First-principles data

We ran r2SCAN+rVV10 on a surface O atom (bonded to Pt, and to C of the adsorbate; 0.9 Å above the adsorbate-free surface's top heavy atom) beside reacted pyridine (split into C5H4N (on O and Pt) and H (on Pt)) on 0.25 ML O(fcc)/Pt(111)-(2×2) (coverage 0.94 per nm²) (remark: other products may be lower) and found that its bond length O-Pt is 2.04 Å and its bond length O-C (to the adsorbate) is 1.29 Å.